Calculated properties

| Formula | Space group | System | measured | Theory | Remark | Result |
|---|---|---|---|---|---|---|
| rhombohedral BiFeO3 | - | uniaxial ε_[0001] = -1.5%, ε_⊥ = 0 | BiFeO3 (perovskite): saturation moment per atom = 0.01 μB (in a saturating field, 5 K, weak ferromagnetism of canted antiferromagnet, epitaxial film, SQUID magnetometry) | mBJ | - | magnetization M 0.0 Bohr magnetons per atom |
| ZrV2B6 | P6/mmm | on the lattice of NbV2B6 | - | DFT-HSE06 | - | calculated bandgap energy 0.0 eV |
| LaCeIr2Ga6 | Amm2 | - | - | DFT-r2SCAN | - | ρ_calc 9.239 g/cm^3; mean nearest-neighbour (NN) spacing 2.597 Å; a-axis length 6.071 Å; b lattice parameter 6.074 Å; unit-cell parameter c 10.55 Å; average distance d_avg from La to the 16 nearest atoms 3.342 Å |
| TaWMo2N4 | Pmm2 | - | - | DFT-HSE06 | doubtful: it includes the strain energy of another functional's geometry | E_form -0.5 eV/atom |
| ordered SrTe0.25Se0.75 | P4/mmm | - | - | SevenNet-l3i5 (machine-learned potential) | - | VRH shear modulus G 18.27 GPa; polycrystalline Young's modulus (Hill) 47.10 GPa; second-order elastic constant C11 60.44 GPa; second-order elastic constant C12 34.30 GPa; second-order elastic constant C13 17.08 GPa; second-order elastic constant C33 77.53 GPa |
| Ga5PAs4 | I-4m2 | +0.8% biaxial strain in the (001) plane | - | DFT-HSE06 | - | wavenumber of the lowest-lying optical phonon at the Brillouin zone centre (negative if imaginary) 65.60 cm⁻¹ |
| IrPt2Fe | Pmmm | - | - | DFT-HSE06 | not the ground state; doubtful | cell volume per atom 15 Å³ per atom |
| Sc2Al3N5 | Imm2 | - | - | r²SCAN+SOC | - | E_form -1.6 eV/atom |
| Mn2CSb | P63/mmc | on the lattice of Nb2CSb | - | PBEsol+DMFT | - | maximum long-time d-shell magnetic moment in the paramagnetic phase 2.965 μ_B; maximum instantaneous local moment of a d shell 3.298 μ_B |
| LaPtGa2Al | Imm2 | - | - | DFT-PBEsol | - | resistivity ρ at 300 K 29 micro-ohm cm |
| Ga2Al2BP5 | R3m | - | - | DD-RSH-CAM+SOC | - | calculated minimum direct energy gap 1.665 eV |
| Rh4NiAu | P4/mmm | - | - | HISS | - | cell volume per atom 14 Å³ per atom |